DFT results

clean (110) surface of tungsten, tetraisopropoxohafnium adsorbed on a full inhibitor layer of acetic acid (bound by AcOH → C2H3O2* + ½ H2; 7.4 per nm²), 1.48 nm² supercell
functional: r²SCAN+rVV10
shortest distance from the molecule's H to an inhibitor's H: 2.01 Å
height of the precursor's Hf above the undisturbed layer's top heavy atom: 3.5 Å
net Bader charge of the adsorbed molecule: 0.00 e

clean TiN(100), Mo(C6H6)2 adsorbed on a full inhibitor layer of butanethiol (bound by BuSH → C4H9S* + ½ H2; 5.6 per nm²), less one molecule per cell,, 1.78 nm² supercell
functional: r²SCAN+rVV10
remark: the reference layer relaxed to a lower form
shortest distance from the molecule's H to an inhibitor's H: 2.17 Å
height of the precursor's Mo above the undisturbed layer's top heavy atom: 2.4 Å
net Bader charge of the adsorbed molecule: 0.19 e

clean (111) surface of copper, bis(ethylcyclopentadienyl)ruthenium adsorbed on a full inhibitor layer of benzenethiol (bound by PhSH → C6H5S* + ½ H2; 5.4 per nm²), 1.48 nm² supercell
functional: r²SCAN+rVV10
shortest distance from the molecule's H to an inhibitor's H: 2.22 Å
height of the precursor's Ru above the undisturbed layer's top heavy atom: 4.2 Å
net Bader charge of the adsorbed molecule: 0.00 e

clean (0001) surface of ruthenium, (cyclopentadienyl)tris(dimethylamido)hafnium adsorbed on a full inhibitor layer of pivalic acid (bound by tBuCOOH → C5H9O2* + ½ H2; 3.8 per nm²), 1.57 nm² supercell
functional: r²SCAN+rVV10
shortest distance from the molecule's H to an inhibitor's H: 2.16 Å
height of the precursor's Hf above the undisturbed layer's top heavy atom: 3.9 Å
net Bader charge of the adsorbed molecule: 0.01 e